Computed values

With optB88-vdW, we obtain for CrB-type vanadium monoboride (+1.2% equibiaxial strain in (100)) (remark: without LO-TO splitting) an ω_max(Γ) of 716 cm⁻¹.

Calculations on SrWS₄ in I4₁/a (same cell size and shape as CaWS₄) with PBEsol yield a theoretical VBM–CBM gap of 0.97 eV.